DFT results

We ran DFT-PBEsol on the tetragonal ZrIn₂Al(100) surface (I4/mmm) (8.2 Å film) (remark: doubtful) and found that its density of states within about 0.2 eV of the Fermi energy is 0.741 states/eV per atom.